r2SCAN, with faces that a learned potential relaxed and DFT didn't predicts that Mg2Ir5GeB2 (P4/mbm) has an E_f (5 nm NP, from slabs relaxed by MLIP, not DFT) of -0.307 eV per atom.